First-principles data

Q: What does r2SCAN+rVV10 give for antipolar orthorhombic (Pbca) HfO2 with La on 12.5% of the cation sites and compensating vacancies on 3.12% of the O sites, with the dopants filling adjacent cation planes in turn, normal to the polar phase's a axis (Hf28La4O62 supercell, cell shape and volume relaxed to zero stress)?
A: The La effective coordination number is 7.0, the d_mean(La), bond length is 2.434 Å, the Hf effective coordination number is 6.5, the d_mean(Hf), bond length is 2.125 Å, the O effective coordination number is 3.2 and the d_mean(O), bond length is 2.137 Å.